DFT results

Formula & Symmetry & System & Functional & Result \\
\hline
YCuMnTe₃ & Cmcm, no. 63 & 2D form, layer number N = 1 & rVV10 & average nearest-neighbor distance 2.745 Å; vertical height h between the lowest and highest atoms 4.366 Å; lattice parameter a 4.138 Å; b 11.31 Å \\
(100) CoGaGe surface & P4/nmm, no. 129 & film 11.8 angstroms in thickness & r²SCAN & average nearest-neighbor distance 2.384 Å; slab thickness between the outermost nuclei 10.35 Å; minimum atomic pair distance r_min 2.292 Å \\
(111) BaSr surface & Fd3̄m, no. 227 & film 11.0 angstroms in thickness & r²SCAN & average nearest-neighbor distance 4.113 Å; slab thickness between the outermost nuclei 9.757 Å; minimum atomic pair distance r_min 4.060 Å \\
(112̄0) NiSnSb₂ surface & P3m1, no. 156 & film 8.2 angstroms in thickness & PBEsol & average nearest-neighbor distance 2.539 Å; slab thickness between the outermost nuclei 6.202 Å; minimum atomic pair distance r_min 2.418 Å \\